Calculated properties

DFT-HSE06 predicts that osmium substituting for indium in bixbyite In2O3 (charge +3, spin 1, on the In site with 6 O at a mean 2.19 Å, about C2 symmetry, nucleus: Os with 6 O at 1.85 to 2.08 Å, part of the defect and with the most spin) has an integrated spin magnetization in the atom's Voronoi volume of 1.306 electrons, a PAW-sphere s spin population of the atom of 0.074 electrons, a spin-up minus spin-down p occupation in the atom's PAW sphere of 0.011 electrons, an integrated d spin density inside the atomic PAW sphere of 1.317 electrons and a f-orbital spin population in the atom's PAW sphere of -0.013 electrons.
PBEsol ΔSCF on HSE06 geometries predicts that a C atom (bonded to 4 Si at 1.88 to 1.92 Å; 4.8 Å from the defect's centre; 1.0 Å into the 4H-SiC from the interface) at interstitial H (charge +1; 1.3 Å into the amorphous SiO2 from the interface) in a stack of SiO2 on (1-100) 4H-SiC (remark: atoms' shifts narrowly missed their lab check; one small model of the interface) has a C 1s CLS vs. the mean BE inside defect-free 4H-SiC of 0.58 eV, a C 1s initial-state shift with respect to the average binding energy in the interior of the 4H-SiC without the defect of 0.48 eV and a total minus initial-state C 1s core-level shift, both referenced to the mean line inside defect-free 4H-SiC of 0.10 eV.
PBEsol ΔSCF on r²SCAN+rVV10 geometries gives a Cl atom (bonded to 3 Rh of the surface) of reacted SiHCl3 (split into Cl2Si (on Rh), H (on Rh) and Cl (on Rh)) on clean Rh(111) (surface coverage 1.01 nm⁻²) (remark: not checked against measurements; other products may be lower) a ΔBE(Cl 2p3/2) vs. Cl bonded to Si in SiHCl3(g) (adsorbate-free surface work function Φ added) of -2.57 eV.
DFT-r2SCAN predicts that ZrN (Fm-3m) (in tension along [221], other stresses relaxed) has a deformation energy ΔE at 15% strain in tension of 245.3 meV per atom, a deformation energy ΔE at 17.5% strain in tension of 320.4 meV per atom, a deformation energy ΔE at 20% strain in tension of 399.3 meV per atom, a deformation energy ΔE at 22.5% strain in tension of 480.4 meV per atom, a deformation energy ΔE at 25% strain in tension of 562.8 meV per atom and a deformation energy ΔE at 27.5% strain in tension of 646.1 meV per atom.
DFT-r2SCAN predicts that Pmc21 MgZnO2 doped with 2.6×10^21 cm^-3 Nb on Mg sites (12.5% substitution) (neutral dopants arranged periodically in an ordered alloy, fixed undoped r2SCAN cell, without spin-orbit interaction) (remark: not checked against measurements) has a Fermi level position above the conduction band edge of the undoped host in the rigid-band approximation (RBA) at the same electron count of 1.563 eV and an electronic density of states at EF from the undoped band structure, rigidly filled with the same number of conduction electrons of 3.4e+21 per eV per cm³.
rev-vdW-DF2 predicts that AlH2F(a) → AlH2(a) + F(a) on RuAl(110)-Al/Ru has a TS Al···F distance (bond cleavage) of 2.79 Å, a magnitude of the TS imaginary frequency with the slab atoms held fixed of 70 1/cm, a net adsorbate charge at the transition state from Bader analysis of -0.05 e and a ZPVE correction to the forward barrier height of -0.02 eV.
r²SCAN with HSE06 band edges predicts that bismuth substituting for yttrium in monoclinic YAl3N4 (Cm) (chemically ordered alloy) has a 0–0 transition energy for electron capture starting from charge state +2 of 2.10 eV, a lattice reorganization energy λ (e⁻ capture, initial q = +2) of 0.70 eV, an average vibrational quantum for electron capture by a centre of charge +2 of 80 meV, a lower limit of the Huang-Rhys parameter for electron capture at q = +2 of 8.7, a configuration-coordinate crossing-point barrier for electron capture by the +2 charge state of 0.70 eV and a luminescence band width at 300 K for capture of an electron by the defect with charge +2 of 0.58 eV.
B3LYP-D4/C-PCM with no outer waters gives the neutral complex [Hf(C6H10NO4)(OH)(H2O)2] in water (distorted capped trigonal prismatic, singlet, ligand bound by 2 alcohol O, 1 amine N and 1 carboxyl O; ligand, in any protonation state: bicinate) a length of the O–H bond to the most positive H atom of 0.971 Å, a zero-point vibrational energy (ZPVE) of 605.8 kJ/mol and a hafnium coordination number (CN) of 7.
rev-vdW-DF2 predicts that the band of the scissor of NH2 bonded to Hf and Si (2 modes per cell) at the reacting site after the step N-H* + N-HfCl3* → (N)2HfCl2* + HCl (earlier: HfCl4 binds at N-H and loses Cl as HCl) on β-Si3N4(0001) with 6.0 NH2 and 6.0 NH per nm² (1.5 nm² cell) (remark: not checked against measurements; the product may have lower forms) has an IR intensity per cell with the field normal to the surface of 38 km/mol.
r²SCAN molecular dynamics gives the recoil ejection of AlH from the surface of initially clean Al(111) with 7.3 H atoms added per nm² (kick away from the surface along its normal, on AlH as a whole, 2 Al-Al and 3 Al-H anchoring bonds, Al 1.58 Å below the topmost atom, 0.83 nm² cell, 0 K) (remark: this method missed its lab check on differences between elements' cohesive energies; the fragment may still share charge with the slab where its flight was stopped) a critical recoil energy for the Al to be ejected as AlH4 of 3.96 eV.
RPBE on PBEsol geometries predicts that Ta on Nb's site at the 1/2⟨111⟩ 71° mixed dislocation in Nb (Im-3m) (Burgers vector 1/2⟨111⟩, line along ⟨111⟩, glide plane (110), one defect per 8.5 Å of line) (remark: the same calculation in r2SCAN missed its lab check in other metals; only the best place tried, as it's hardly bound or is repelled) has a dislocation binding energy Eb (Eb > 0 means attraction) of -0.01 eV.
DFT-r2SCAN gives an O vacancy with extra NH, near the a-SiO2/a-InGaZnO4 interface (depth in a-InGaZnO4 = 0.7 Å, relative to interface 2) (remark: one site in one model; a lower structure may be missing; not checked against measurements) a reaction energy of passivation referenced to N2 and H2 molecules (exothermic < 0), Fermi level at amorphous InGaZnO4 mid-gap of 0.66 eV and a ΔE for passivation by NH3 with H2 released, negative if exothermic, EF at mid-gap of a-InGaZnO4 of 1.65 eV.
ωB97M-V//ωB97X-D3(BJ) gives the reactant complex of the gas-phase protolysis Ga(C2H5)3 + CH3SH → Ga(C2H5)2(CH3S) + C2H6 (singlet) (remark: not checked against measurements) an enthalpy relative to the separated reactants at 298 K of -45.9 kJ/mol.
G0W0 from r²SCAN + r²SCAN relaxation energies gives carbon substituting for indium in tetragonal ordered In0.5Al0.5P (P-4m2) (remark: not converged with the cell's size; not checked against measurements) a trap level Et − Ev (1+/0) of 1.43 eV and an acceptor ionization energy (0/1−) of 1.65 eV.
r²SCAN+rVV10 gives a one-layer AlInS2Se sheet isostructural with α-In2Se3, atomic layers S-Al-Se-In-S counted from the bottom (the polar form is the one with its fourfold metal below, uniform polarization reversal at fixed lattice, at the transition state) (remark: not checked against measurements) an In–Se distance at In with 4 neighbours of 2.52 Å.
DFT-PBEsol predicts that (Bi, Na) co-doped BaZrO3 perovskite (1 Bi and 1 Na on Ba sites per 8 f.u.) (lowest in energy of the configurations tested, no applied stress, space group Pm, referred to pseudocubic axes a ≤ b ≤ c) (remark: not checked against measurements; includes local shifts around the defects) has a site-averaged Zr polar displacement δa of 0.000 Å, a mean polar off-centring of zirconium along the b axis of 0.052 Å and a mean polar off-centring of zirconium along the c axis of 0.054 Å.
LAK on r²SCAN geometries predicts that an In atom (bonded to 5 O; to 4 O without the defect; 3.99 Å from the defect) at interstitial H (charge -1; as H on metal; nearest metals Ga at 1.7 Å, In at 1.8 Å, Ga at 2.3 Å, In at 2.8 Å and Ga at 3.6 Å) in In-Ga-O in the amorphous phase (In:Ga at. ratio 1:5) (remark: such values missed their lab check, which had only other elements; a learned potential made the glass; usually not the lowest form at this charge) has a QCC C_Q for In-115 of 249 MHz.
DFT-r2SCAN predicts that the V_Ni–I complex in cubic Ni3Si (Pm-3m) (I with 11 Ni and 1 Si neighbors, one Si leaving its site to form the antisite Si_Ni, incl. vacancy formation, μ_I from HI consumed and H2 released, μ_Ni from pure Ni) (remark: not checked against measurements) has a solution energy E_sol excluding zero-point energy of 5.15 eV and a ZPE-corrected solution energy of 5.17 eV.
HSE06-D3(BJ)//r²SCAN+rVV10 with a ωB97M-V cluster correction gives the etch step (*Ge)(*Si)(*SiH)GeF + HF(g) → (*Si)(*SiH)GeF2 + *GeH (HF breaking the Ge-Ge back bond) on Si0.5Ge0.5(100)-(2×1):H (one H per dimer atom) (Ge centre, starting bond lengths Ge–F 1.77 Å, Ge–Si 2.40 Å, Ge–Si 2.47 Å, Ge–Ge 2.44 Å, 2.44 Å bond cleaved, surface area per cell 1.22 nm²) (remark: not checked against measurements; one random arrangement of the alloy) an E_ads of the reactant (negative if bound) of -0.51 eV and a ΔE_rxn from isolated reactants to product of 0.19 eV.
DFT-r2SCAN gives a substrate-free layer, 2.95 nm thick, parallel to the (110) plane of tetragonal TiAl (P4/mmm) (Miller indices referred to the 4-atom cell, 21-layer slab with symmetric Al termination, T = 300 K, transport along [1-10], atomic-sphere projection) (remark: magnetic here, unlike the bulk, perhaps spuriously; functionals differ widely on its moments) a ballistic conductance projected onto layer 7 from the top (Al), normalised to the total of 0.5 %, a ballistic conductance projected onto layer 8 from the top (Ti), normalised to the total of 10.4 %, a ballistic conductance projected onto layer 9 from the top (Al), normalised to the total of 0.6 %, a ballistic conductance projected onto layer 10 from the top (Ti), normalised to the total of 10.5 % and a ballistic conductance projected onto layer 11 from the top (Al), normalised to the total of 0.5 %.
r²SCAN+rVV10 gives the reaction O-SnBr3* + H2O → O-SnBr2(OH)* + HBr (co-reactant's ligand exchange; following O-H* + SnBr4 → O-SnBr3* + HBr; the grafted Sn is bonded to three O of the surface) on amorphous InGaZnO4 with 6.9 OH per nm² (1.16 nm² cell) (remark: this method missed its lab check on barriers; a lower path may exist; one patch of a glass that a learned potential made; other bonds change too; the barrier may be largely the molecule's release from another site; the saddle may be that of another motion) an activation barrier relative to the adsorbed state of 1.58 eV, a transition-state energy relative to the separated reactants of 0.42 eV, a reverse barrier from an intermediate of 0.64 eV and an overall energy barrier including desorption (largest rise from any state to a later one) of 1.97 eV.
HISS gives antimony substituting for gallium in beta-Ga2O3 (C2/m) (at the Ga site with 6 O neighbors (average distance 2.00 Å), spin moment 0 μB in the +2 charge state and 1 μB in the +1 charge state) (remark: one charge is never the lowest (negative U); the host also self-traps holes; such values missed their lab check) a full width at half maximum of the emission band at 0 K for hole capture at charge +1 of 0.71 eV.
r²SCAN+rVV10 predicts that InMe3 adsorbed on GaN(0001), with H on three in four of the top Ga atoms (adsorbed without dissociation, 0.95/nm²) (remark: not checked against measurements; the slab has an unscreened polarization field; at best metastable, as a reacted form is lower in r2SCAN+rVV10; a bond of the surface opens) has an adsorption energy, defined as E(adsorbate/surface) − E(surface) − E(free adsorbate) of -1.53 eV.
optB86b-vdW on r²SCAN geometries gives vanadium substituting for tantalum in tetragonal Ta4N5 (I4/m) (chemical potentials bounded by the elemental phases or spontaneous vacancy formation, competing compounds not considered) (remark: not checked against measurements) a dissolution energy of V from bulk V (Ta-rich) of 0.32 eV and a dissolution energy of V from bulk V (N-rich) of -2.24 eV.